DFT results

[r2SCAN] In2O3 (space group Pbcn): average Bader volume per In atom = 11.9 Å3, average Bader volume per O atom = 12.7 Å3
[r2SCAN] Ir1 S1 Sb1 (space group Pbca, orthorhombic): principal component of the electric field gradient at the antimony site = 42.7 ×10²¹ V/m², Sb quadrupolar asymmetry parameter η_Q = 0.11, size of the Sb NMR quadrupolar coupling C_Q = 560 MHz, position of the highest-frequency peak in the antimony NQR spectrum = 168 MHz, principal component of the electric field gradient at the sulfur site = 3.57 ×10²¹ V/m², S quadrupolar asymmetry parameter η_Q = 0.80
[HSE06] Ac2 I2 Pb1 (space group R-3m, rhombohedral): calculated smallest valence-to-conduction band separation at the same k-point = 0.87 eV, calculated band gap including spin-orbit coupling = 0.37 eV, calculated smallest direct gap including spin–orbit coupling (SOC) = 0.72 eV
[r2SCAN] Fe2 Hf1 Si2 (space group Pbcm, orthorhombic): C11 = 380 GPa, C12 = 103 GPa, C13 = 64.2 GPa, C22 = 317 GPa, C23 = 73.7 GPa, C33 = 363 GPa